First-principles data

Q: What does r2SCAN give for the (101) surface of Rb3NbO4 (space group Pnma)?
A: The surface energy is 0.31 J m-2.

Q: What does r2SCAN give for a (100)-oriented C15 Pt2Er surface?
A: The surface energy is 1.60 J m-2.

Q: What does r2SCAN give for a (310)-oriented BiCuCs2 surface (space group #63)?
A: The surface energy is 0.20 J m-2.

Q: What does r2SCAN give for a (010)-oriented MoZrO5 surface (space group #15)?
A: The surface energy is 0.53 J m-2.

Q: What does r2SCAN give for the (10-11) surface of Y3As5O12 (space group R3) (remark: perhaps lowered by a distortion)?
A: The surface energy is 0.76 J m-2.

Q: What does r2SCAN give for a (001)-oriented Zr4GaN4 surface (space group #99)?
A: The surface energy is 0.75 J m-2.

Q: What does r2SCAN give for a (310)-oriented In2Cu9Ca surface (space group #127)?
A: The surface energy is 1.32 J m-2.

Task: estimate the r2SCAN result for a (10-1)-oriented Al8Fe3 surface (space group #15).
Answer: surface energy 1.56 J m-2

Q: What does r2SCAN give for the (310) surface of InAl2N3 (space group Cmc21)?
A: The surface energy is 2.05 J m-2.

Task: estimate the r2SCAN result for the (111) surface of Ge3Te2O12 (space group P213) (remark: may be polar).
Answer: surface energy 0.94 J m-2

Q: What does r²SCAN+rVV10 give for a (010)-oriented FeB-type ThSi surface?
A: The surface energy is 1.37 J m-2.

Task: estimate the r2SCAN result for the (110) surface of Ru7Nb9O32 (space group Fmm2).
Answer: surface energy 1.32 J m-2